Calculations on ordered Ba₀.₂₅Sr₀.₇₅O in #65 (at a temperature of 300 K) with DFT-r2SCAN yield a lattice thermal conductivity along the a axis of 4.1 W m⁻¹ K⁻¹, a lattice thermal conductivity along the b axis of 3.9 W m⁻¹ K⁻¹ and a lattice thermal conductivity κ_l in the c direction of 4.7 W m⁻¹ K⁻¹.
With r2SCAN+rVV10, we obtain for MgInGaSe₄ in #82 (at a temperature of 300 K) a lattice thermal conductivity along the a axis of 5.0 W m⁻¹ K⁻¹, a lattice thermal conductivity along the b axis of 5.0 W m⁻¹ K⁻¹ and a lattice thermal conductivity κ_l in the c direction of 5.8 W m⁻¹ K⁻¹.
With DFT-r2SCAN, we obtain for Li₂BeSiS₄ in #82 (at a temperature of 600 K) a lattice component of thermal conductivity (κ_l) of 6.8 W m⁻¹ K⁻¹, a lattice thermal conductivity κ_pure of isotopically pure material of 6.9 W m⁻¹ K⁻¹, a lattice thermal conductivity including grain-boundary scattering (100 nm grains) of 4.7 W m⁻¹ K⁻¹, a phonon thermal diffusivity D_ph of 3.1 mm²/s, a C_V of 2.19 MJ/(m³ K) and a heat-capacity-weighted anharmonic linewidth-to-frequency ratio in percent of 2.8.
Calculations on La₂CuN₂F₂ in #139 (at a temperature of 300 K) with DFT-r2SCAN (remark: metallic, and in good metals electrons carry most of the heat; the lattice part leaves out scattering by electrons, so may be too high) yield a lattice thermal conductivity along the a axis of 6.4 W m⁻¹ K⁻¹, a lattice thermal conductivity along the b axis of 6.4 W m⁻¹ K⁻¹ and a lattice thermal conductivity κ_l in the c direction of 3.5 W m⁻¹ K⁻¹.